Calculated properties

- hydroxylated α-cristobalite SiO2(101) (single silanols, 4.9 OH/nm²), loss peak (mostly the O-H stretch of weakly hydrogen-bonded OH bonded to Si) in the infrared difference spectrum (after less before, reacting groups only, field normal to the surface, 20 cm-1 line width) of the step O-H* + Hf(NEtMe)4 → O-Hf(NEtMe)3* + HNEtMe, A_cell = 1.6 nm²: r2SCAN+rVV10 (remark: such values missed their lab check in r2SCAN+rVV10; the product may have lower forms) harm. freq. 3697 1/cm
- Pd2Si (P-62m), Si vacancy, site of multiplicity 2 and symmetry -6..: PBEsol + dilute-defect thermodynamics (remark: the same calculation in r2SCAN missed its lab check on diffusion in compounds; the crystal distorts easily, so it may depend on the cell) effective defect formation energy E_f,eff from the local Arrhenius slope of concentration at 300 °C, stoichiometric compound 1.76 eV, E_f^eff (300 °C, 0.2 at.% excess Pd) 0.58 eV, E_f^eff (300 °C, 0.2 at.% excess Si) 2.56 eV
- monoclinic (P21/c) HfO2 with Sr on 6.25% of the cation sites and compensating vacancies on 3.12% of the O sites, clamped to the polar phase's (111) plane at +2% biaxial strain, in its own lowest orientation, one quasi-random Hf30Sr2O62 cell: r2SCAN meta-GGA (remark: not checked against measurements) shortest lattice parameter of the pseudocubic cell 5.005 angstrom, intermediate edge length of the pseudocubic cell 5.178 angstrom, length of the longest pseudocubic cell edge 5.305 angstrom
- amorphous In-Ga-Zn-O (In:Ga:Zn = 10:1:1), O atom (bonded to 4 In; 3.11 Å from the defect) at an O vacancy (charge 0; the missing O was bonded to 4 In; nearest metals In at 1.7 Å, In at 2.3 Å, In at 2.6 Å, In at 2.7 Å and Ga at 3.4 Å): HSE06 on r2SCAN geometries (remark: such values missed their lab check; a learned potential made the glass; it may ionize in a larger cell) C_Q(¹⁷O) 3.62 MHz
- InCl(AsH3)⁻ formation by electron attachment to gas-phase InCl2(AsH3) with loss of a neutral chlorine atom: r2SCAN-D4//ωB97X-D3(BJ) (remark: not checked against measurements) thermochemical threshold Eth(0 K) 1.70 eV
- ZrCuGeAs (No. 129), structure optimized with r2SCAN: r2SCAN meta-GGA ballistic conductance per unit area across the (001) plane 0.111 ×10¹⁵ S/m², ballistic conductance per unit area across the (100) plane 0.248 ×10¹⁵ S/m², ballistic conductance per unit area across the (110) plane 0.213 ×10¹⁵ S/m², ballistic conductance per unit area across the (101) plane 0.236 ×10¹⁵ S/m², ballistic conductance per unit area across the (111) plane 0.209 ×10¹⁵ S/m²
- trigonal Te, substitutional C (C_Te): DD-RSH-CAM (remark: an unsure finite-size correction; a charge may not be stable; this method missed its lab check on levels) zero-phonon line (ZPL) for hole capture at q = -2 0.23 eV
- amorphous In-Ga-Zn-O (In:Ga:Zn = 1:1:4), O atom (bonded to 4 Zn at 1.97 to 2.08 Å), quenched structure 1, no defects: r2SCAN with semicore states (remark: such values missed their lab check; a learned potential made the glass) C_Q(¹⁷O) -2.49 MHz